Computed values

compound, symmetry, system, theory, remark, electronic density of states near the Fermi level (within about 0.2 eV) [states/eV per atom]
LaPtPdAl₂, "P4/nmm, no. 129", "(100) face, slab thickness = 6.5 Å", PBEsol, -, 0.675
Au₃In₃Sn, "R-3, no. 148", "(11-20) face, slab thickness = 8.2 Å", PBEsol, doubtful, 0.355